DFT results

Pb diffusion in Rh (bulk) by DFT (PBEsol) (remark: the same calculation in r2SCAN missed its lab check) → Pb_Rh–V_Rh pair migration barrier 2.08 eV